DFT results

Task: estimate the UppASD on a fit to orders in HSE06 result for β-BFO (space group #62).
Answer: AFM transition temperature T_N (as used in spin dynamics) 641 K, maximum magnon frequency ν_max (T = 300 K) 14.4 THz and spectral width of the highest-frequency magnon peak at 300 K 1.3 THz